We ran r2SCAN on an In atom (bonded to 5 O; 3.67 Å from the defect) at an O vacancy (charge +2; the missing O was bonded to 1 In, 1 Ga and 1 Zn; nearest metals Ga at 2.3 Å, In at 2.5 Å, Zn at 2.7 Å, Ga at 2.7 Å and Ga at 3.2 Å) in InGaZnO$_4$ in the amorphous state (remark: such values missed their lab check, which had only other elements; a learned potential made the glass) and found that its quadrupole coupling C_Q of ¹¹⁵In is -119 MHz and its field-gradient asymmetry η is 0.67.
We ran PBEsol ΔSCF on r2SCAN geometries on the vacancy–H complex (Vac$_\text{Si}$–H$_\text{i}$) in alpha-quartz SiO$_2$ (P3$_2$21) (charge -3, atom: O with 1 H at 1.06 Å and 1 Si at 1.58 Å, 1.1 Å from the defect) (remark: such values missed their lab check; an unsure alignment) and found that its core-level O 1s binding-energy shift (relative to the perfect crystal) is -3.63 eV.
We ran optB88-vdW//rev-vdW-DF2 on Ru(0001) with adsorbed HI (remark: the same calculation in rev-vdW-DF2 missed its lab check; some starts fell apart, so it may be short-lived) and found that its adsorption energy (negative if bound) is -0.77 eV.
When the etch step (*Si)GeH2F + HF(g) → *SiH + GeH2F2(g) (HF breaking the last Ge-Si back bond) on Si(111) covered by 1 ML H (one per top Si atom) (periodic surface cell, 1.15 nm² in area) is calculated with transition-state theory on HSE06-D3(BJ)//r2SCAN+rVV10 (remark: r2SCAN+rVV10 missed its lab check on barriers), the log10 of the rate of crossing the barrier in s⁻¹ (from the gas at 1 Torr, per free site, 25 °C) is -23.3, the log10 of the rate of crossing the barrier in s⁻¹ (from the gas at 1 Torr, per free site, 250 °C) is -12.2, the log10 of the rate of crossing the barrier in s⁻¹ (from the gas at 1 Torr, per free site, 600 °C) is -6.2, the log10 of the rate constant of crossing the barrier in s⁻¹ (from the adsorbed state, 25 °C) is -19.4, the log10 of the rate constant of crossing the barrier in s⁻¹ (from the adsorbed state, 250 °C) is -6.0 and the log10 of the rate constant of crossing the barrier in s⁻¹ (from the adsorbed state, 600 °C) is 1.2.